Simulation summary

- O₆SrTa₂(010) surface in No. 60, against: SiC: band alignment (HSE06, as a correction to r²SCAN) (remark: about 0.4 eV less on a face of like energy) min(CBO, VBO) vs. cubic SiC (HSE06, most stable face) 1.82 eV
- Ni₅Sc₆(001) surface in No. 71, no spin: r²SCAN work function Φ 3.07 eV
- Au₃Sb₄Y₃ in No. 220, H in an interstitial position: r²SCAN H binding energy (one added atom) -1.29 eV, relaxation volume of one H interstitial 6.6 Å3, H-induced change in net cell magnetic moment (one atom added) 0.00 Bohr magnetons
- Al₂B₃La₃O₁₂ in No. 230: r²SCAN calculated energy gap 2.60 eV
- KNa3Pt4As4S8 in P1, against: InP: G0W0 from r²SCAN calculated E_g^G₀W₀ 2.74 eV
- Gd₂H₂KS₂ in No. 139: r²SCAN average volume per atom 18.6 A^3/atom
- CaO₄V₂ in No. 14: r²SCAN+U ρ 4.61 g/cm3, energy relative to competing phases -72 meV per atom
- Hf₉Li₃N₁₁(0001) surface in No. 186: r²SCAN γ_surf 0.45 J/m^2
- Al₆Fe₂ScZr₃ in No. 160: r²SCAN ρ 4.82 g/cm3, energy relative to competing phases 12 meV per atom, E_coh 4.82 eV atom⁻¹, DOS at the Fermi level 0.64 per eV per atom
- CdHgLi₄S₈Sn₂(100) surface in No. 6: HSE06, as a correction to r²SCAN+rVV10 HSE06 ionisation potential (IP) for the lowest-energy facet 6.62 eV, HSE06 electron affinity 3.83 eV
- Si2O3S2 in C2/c: r²SCAN formation energy from the elements -2.01 eV atom⁻¹
- Al₁₇Ba₇CuSe₃₂ in No. 1: r²SCANh calculated fundamental gap including spin–orbit effects 2.77 eV, ρ 4.08 g/cm3, energy relative to competing phases 34 meV per atom